Within r2SCAN+rVV10, BaBi4Br2O6 (I4/mmm) is found to have a volume of 20 Å³ per atom.
Within r2SCAN meta-GGA, MnFe2InC (C2/m) is found to have a volume of 13 Å³ per atom.
Ga2In2Sn (C2/m) was studied in r2SCAN meta-GGA, where its interband ε2 (3 eV) equals 10 and its interband ε2 (5 eV) equals 2.2.
Within r2SCAN meta-GGA, AgCa2 (I4/mcm) is found to have a bulk modulus of 30 GPa.
AgF6PbRb2 (Fm-3m) was studied in r2SCAN meta-GGA, where its states at Fermi level with spin-orbit coupling equals 0.15 per eV per atom.
Within r2SCAN meta-GGA, Ca2Mn2P2N (C2/m) is found to have a formation energy of -1.1 eV per atom.
CrTa2Ti (P4/mmm) was studied in r2SCAN meta-GGA, where its states at Fermi level with spin-orbit coupling equals 1.26 per eV per atom and its cohesive energy with spin-orbit coupling equals 5.70 eV/atom.
Within r2SCAN+rVV10, Na2TlBiBr6 (R3) is found to have a nearest neighbours (Bi–Br) of 2.85 Å, a nearest neighbours (Na–Br) of 2.90 Å and a nearest neighbours (Tl–Br) of 3.21 Å.